[r2SCAN+rVV10] CdPaI2F6 (Cmmm): nearest-neighbour bond length d(Pa–F) = 2.03 angstrom, nearest-neighbour bond length d(Cd–F) = 2.40 angstrom, nearest-neighbour bond length d(Cd–I) = 2.75 angstrom
[r²SCAN] La2FeNiSi4 (Amm2, No. 38): ħω_p = 2.05 eV, Fermi-surface rms average of v_F = 2.35 ×10⁵ m/s, electrical resistivity times electron MFP = 31.4 ×10⁻¹⁶ Ω m², minimum unscreened plasma frequency = 2.02 eV, maximum plasma frequency = 2.10 eV, electrical resistivity times electron mean free path (ρ·λ) for transport along the best axis = 30.0 ×10⁻¹⁶ Ω m²
[r²SCAN] Sc3TiC2S2 (P3m1, No. 156): interband ε_2 at 0.5 eV = 3.9, interband ε_2 at 0.75 eV = 6.8, interband ε_2 at 1 eV = 0.64, interband ε_2 at 1.25 eV = 3.5, interband ε_2 at 1.5 eV = 6.4, interband ε_2 at 2 eV = 10
[r2SCAN+rVV10 shifted to the HSE06 gap] K2PmTbSe4 (P2/m, No. 10) (remark: 4f levels left out): theoretical absorption edge offset above E_g = 0.66 eV, E_onset (direct absorption, α = 10/μm) = 3.44 eV, α_direct at λ = 589 nm = 0.00 per μm, limiting efficiency of a 0.5-micrometre-thick solar cell based on the direct absorption spectrum = 2.2 %
[r2SCAN+rVV10 shifted to the HSE06 gap] SrGe5Br12 (C2/m, No. 12): E_onset (direct absorption, α = 1/μm) = 3.42 eV, theoretical absorption edge offset above E_g = 0.48 eV, E_onset (direct absorption, α = 10/μm) = 3.98 eV, α_direct at λ = 589 nm = 0.00 per μm, limiting efficiency of a 0.5-micrometre-thick solar cell based on the direct absorption spectrum = 2.6 %
[r2SCAN+rVV10] ZnN4H8Cl2 (C2/m): B/G ratio = 1.92, longitudinal sound velocity = 4.80 km/s, speed of sound (transverse waves) = 2.66 km/s, mean sound velocity v_m = 2.96 km/s, characteristic Debye temperature Θ = 421 K, amorphous limit of the lattice thermal conductivity = 1.3 W/(m K)
[r²SCAN] DyCoSn (Pnma, No. 62) (remark: 4f levels left out): theoretical bandgap = 0.00 eV
[r2SCAN+U+rVV10] CsAgMnBr4 (P21/m): ΔE_hull = 66 meV atom⁻¹, mass density = 4.54 g/cc
[r²SCAN] CrRuAs2 (Pmn21, No. 31): As 4p electron count per atom (filled states) = 3.5, arsenic 4p band centre (filled states only, Fermi level at zero) = -3.99 eV
[r²SCAN] La3Si4 (Immm): ⟨q_Bader⟩(La) = 1.27 e, ⟨q_Bader⟩(Si) = -0.95 e
[r²SCAN] CoNiPd2As2 (Ibam, No. 72): Co 3d partial density of states at the Fermi level per eV per Co atom = 0.70, Ni 3d partial density of states at the Fermi level per eV per Ni atom = 0.43, Pd 4d partial density of states at the Fermi level per eV per Pd atom = 0.22, As 4s partial density of states at the Fermi level per eV per As atom = 0.056, As 4p partial density of states at the Fermi level per eV per As atom = 0.30
[r²SCAN] LaYFe2Si2 (P4mm, No. 99): formation enthalpy = -0.49 eV/atom
[r²SCAN] Sr2Pd2Cu (C2/c, No. 15): real part ε_1 of the complex permittivity for 633 nm light = -2.1, imaginary dielectric function ε_2(633 nm) = 12
[r²SCAN] HfZrNiCu (Amm2, No. 38): real part ε_1 of the complex permittivity for 633 nm light = -3.4, imaginary dielectric function ε_2(633 nm) = 18
[r²SCAN] Sr2NiAgSn4 (Amm2, No. 38): reflectance at a wavelength of 450 nm = 46 %, reflectance at a wavelength of 550 nm = 44 %, reflectance at a wavelength of 633 nm = 43 %, reflectance at a wavelength of 650 nm = 43 %
[r2SCAN+U] FeCr2V3(PO4)6 (P1): magnetization M = 0.08 μ_B/atom
[r²SCAN] Pd6SnB2 (C2/m, No. 12): zz component of the Sn electric-field-gradient tensor in its principal axis system = 17.4 ×10²¹ V/m², EFG asymmetry parameter η at the Sn site = 0.52, zz component of the B electric-field-gradient tensor in its principal axis system = 0.48 ×10²¹ V/m², EFG asymmetry parameter η at the B site = 0.13, absolute value of eQV_zz/h at the boron nucleus = 0.473 MHz, maximum boron nuclear quadrupole resonance (NQR) frequency = 0.237 MHz
[r²SCAN] RhIrGa2 (P4/mmm, No. 123): colour parameter L* = 74, a* = 0.00, b* (CIELAB color) = 0.00, chroma (C*_ab) = 0.00
[r²SCAN] Na3Er3TeS8 (R-3m, No. 166): m_e* = 0.49 mₑ
[r²SCAN] Zr4Ru2Rh (R-3m): volume-normalised absorption cross-section of a small spherical particle in water over 400–700 nm = 13 μm²/μm³, volume-normalised absorption cross-section of a small spherical particle in water over 700–1350 nm = 5.2 μm²/μm³
[HSE] SmCo(SeO3)2Cl (P-1, No. 2) (remark: 4f moments left out): max abs(m) in Co atomic spheres = 2.62 μB
[r²SCAN] MnGaAm3S7 (P63): ρλ along the worst axis = 274 ×10⁻¹⁶ Ω m², transport spin polarization P_t = 100 %
[r²SCAN] LuAgSn (P-62m): reflectance at a wavelength of 450 nm = 51 %, reflectance at a wavelength of 550 nm = 51 %, reflectance at a wavelength of 633 nm = 49 %, reflectance at a wavelength of 650 nm = 48 %
[r²SCAN] Y8AsP4S3 (R-3m, No. 166): absolute value of eQV_zz/h at the sulfur nucleus = 1.32 MHz, maximum sulfur nuclear quadrupole resonance (NQR) frequency = 0.662 MHz